{"formula": "bare TiN(100) vs. amorphous SiO2 (4.1 OH nm⁻²)", "case": "initial uptake of Mo(C6H6)2 after the inhibitor butanethiol (100 Pa; a full layer wherever it stays), partial pressure of the precursor: 10 Pa", "xc": "transition-state theory on r2SCAN+rVV10 (no better than guessing on published processes)", "remark": "this method missed its lab check on sticking probabilities; first steps on ideal surfaces, not a film's selectivity; one patch of a glass that a learned potential made; the limits are for a further step that takes 1 s or no time; the slab has a lower form; this approach missed its lab check on selectivity; uptake on SiO2 may be too low; uptake on TiN(100) may be too low", "lower bound on log10 of the TiN(100):SiO2 uptake-rate ratio at 150 °C": -62.1, "lower bound on log10 of the TiN(100):SiO2 uptake-rate ratio at 250 °C": -50.1, "lower bound on log10 of the TiN(100):SiO2 uptake-rate ratio at 350 °C": -42.0, "upper bound of the log10 uptake-rate ratio of TiN(100) to SiO2 at 150 °C": -59.2, "upper bound of the log10 uptake-rate ratio of TiN(100) to SiO2 at 250 °C": -45.1, "upper bound of the log10 uptake-rate ratio of TiN(100) to SiO2 at 350 °C": -35.6}